r²SCAN predicts that an O atom (neighbours Ga at 1.91 Å (which has 3 O), Zn at 1.93 Å (4 O), Zn at 2.00 Å (4 O), Zn at 2.00 Å (4 O); 3.81 Å from the defect) at an O vacancy holding one H (charge 0; as H on metal; the missing O was bonded to 1 In, 1 Ga and 1 Zn; nearest metals Ga at 2.1 Å, Zn at 2.2 Å, In at 2.2 Å, Zn at 3.3 Å and Zn at 3.5 Å) in a-InGaZnO (In:Ga:Zn = 1:3:6) (remark: not checked against measurements; a learned potential made the glass; it may ionize in a larger cell; this form is never the stable one in HSE06) has an isotropic ¹⁷O hyperfine coupling of -77.4 MHz, a principal ¹⁷O hyperfine value (smallest in size) of -68.2 MHz, a principal ¹⁷O hyperfine value (middle in size) of -68.4 MHz and a principal ¹⁷O hyperfine value (largest in size) of -95.7 MHz.